Simulation summary

Task: estimate the r²SCAN result for rhombohedral barium gold germanide (BaAu$_6$Ge$_3$) [R3, #146].
Answer: nearest-neighbour bond length d(Au–Ge) 2.47 Å and nearest-neighbour bond length d(Ba–Ge) 3.18 Å

Task: estimate the r²SCAN result for calcium metagermanate wollastonite.
Answer: elastic stiffness C11 172 GPa, elastic stiffness C12 48.4 GPa, elastic stiffness C13 49.0 GPa, elastic stiffness C22 161 GPa, elastic stiffness C23 61.6 GPa and elastic stiffness C33 147 GPa

Task: estimate the r²SCAN result for cubic silver platinum selenide (AgPt$_2$Se$_4$) [Fd-3m, #227].
Answer: average Bader charge of Ag 0.29 e, average Bader charge of Pt 0.17 e and average Bader charge of Se -0.16 e

Q: What does r²SCAN give for monoclinic intermetallic SrMg$_3$In [P2$_1$/m, #11]?
A: The volume-normalized absorption cross section of a small nanosphere in water (400–700 nm) is 15 μm²/μm³ and the volume-normalized absorption cross section of a small nanosphere in water (700–1350 nm) is 5.7 μm²/μm³.